Computed values

GaN (0001) bearing three Cl atoms for each four Ga atoms of the top layer, one impact of a neutral 15 eV Ar atom, incident along the normal, aimed at a point 0.1 Å from the highest Ga atom, on a line that passes 1.78 Å from Cl 1.8 Å above the top and 1.85 Å from Cl 1.8 Å above the top, slab at 0 K, depths below the host's highest atom, negative above it | r2SCAN molecular dynamics (remark: one trajectory, not a mean) | ΔE_pot(t = 46.9 fs) 5.93 eV | ΔE_pot(t = 63.7 fs) 6.35 eV | ΔE_pot(t = 142.3 fs) 8.58 eV | ΔE_pot(t = 206.8 fs) 6.78 eV | ΔE_pot(t = 293.8 fs) 6.60 eV | ΔE_pot(t = 344.4 fs) 4.40 eV
gas-phase ligand exchange between SiH(CH3)2(N(CH3)2) and SiH4 to give SiH2(CH3)(N(CH3)2) and SiH3CH3 | PW6B95-D3(BJ)//ωB97X-D3(BJ) (remark: not checked against measurements) | 298 K activation enthalpy for the singlet channel measured from the separated-reactant asymptote 242.1 kJ mol⁻¹